When lithium titanium rhodium germanide (LiTiRhGe) (space group F-43m, No. 216) is calculated with LDA, the elastic constant C44 is 121.0 GPa, the Poisson's ratio (Hill average) is 0.294, the longitudinal speed of sound in a polycrystal is 6.141 km/s, the transverse speed of sound in a polycrystal is 3.319 km/s and the elastic Debye temperature is 467.8 K. When the In-Al compound InAl2 (space group P-3m1, No. 164) is calculated with PET-MAD-S 1.6 (machine-learned potential), the elastic constant C44 is 7.47 GPa and the Poisson's ratio (Hill average) is 0.420. When TaW4Cr4 (space group I4/mmm) is calculated with SevenNet-0 (machine-learned potential), the elastic constant C44 is 39.52 GPa, the Poisson's ratio (Hill average) is 0.432, the longitudinal speed of sound in a polycrystal is 4.713 km/s, the transverse speed of sound in a polycrystal is 1.635 km/s and the elastic Debye temperature is 227.8 K. We ran PET-OMAD-S (machine-learned potential) on Zr6SiAs2 (space group P-62m) (on the lattice of Zr6SiSb2) and found that its elastic constant C44 is 58.87 GPa, its Poisson's ratio (Hill average) is 0.257, its longitudinal speed of sound in a polycrystal is 4.887 km/s, its transverse speed of sound in a polycrystal is 2.794 km/s and its elastic Debye temperature is 334.7 K. When ScZrTaO6 (space group P-31c) is calculated with SevenNet-0 (machine-learned potential), the elastic constant C44 is 74.79 GPa, the Poisson's ratio (Hill average) is 0.298, the longitudinal speed of sound in a polycrystal is 6.358 km/s, the transverse speed of sound in a polycrystal is 3.409 km/s and the elastic Debye temperature is 488.7 K. We ran MACE-MPA-0 (machine-learned potential) on GdHgAsO (space group P4/nmm) and found that its elastic constant C44 is 11.93 GPa, its Poisson's ratio (Hill average) is 0.379, its longitudinal speed of sound in a polycrystal is 3.607 km/s, its transverse speed of sound in a polycrystal is 1.593 km/s and its elastic Debye temperature is 199.3 K. We ran PET-OMat-S+D3(BJ) (machine-learned potential) on Hg5ZnSTe5 (space group P3m1) and found that its elastic constant C44 is 10.78 GPa, its Poisson's ratio (Hill average) is 0.361, its longitudinal speed of sound in a polycrystal is 2.818 km/s, its transverse speed of sound in a polycrystal is 1.314 km/s and its elastic Debye temperature is 138.1 K. When Cs2PbCl2At2 (space group I4/mmm, No. 139) is calculated with PET-MAD-S 1.6 (machine-learned potential), the elastic constant C44 is 6.02 GPa and the Poisson's ratio (Hill average) is 0.235.